Calculated properties

* Al₃Cu₂ (space group P3̄m1, trigonal), Co_{Cu}, on 1 of 12 sublattice sites: vdW-DF-C09 density of states within about 0.4 eV of the Fermi energy 0.264 states/eV per atom
* ZnPd₉Nb₂ (space group P4/mmm, tetragonal), V_{Pd} (q = 0) (site 2 of 4), 24 atoms per supercell: BEEF-vdW (remark: doubtful: the average over energy may be far from the value at the Fermi level itself, and can even change the other way) density of states within about 0.4 eV of the Fermi energy 0.553 states/eV per atom
* AlNb₂C MAX phase, Pd_{Nb}, on 1 of 16 sublattice sites: DFT (PBEsol) density of states within about 0.4 eV of the Fermi energy 0.393 states/eV per atom
* AgBi2F8 (space group C2/m): hybrid DFT (HSE06) (remark: doubtful: the average over energy may be far from the value at the Fermi level itself, and can even change the other way) density of states within about 0.4 eV of the Fermi energy 0.102 states/eV per atom